DFT results

Q: What does PBE+D3(BJ) give for O6Sn5Zn [Pmm2, orthorhombic]?
A: The compression modulus is 37 GPa.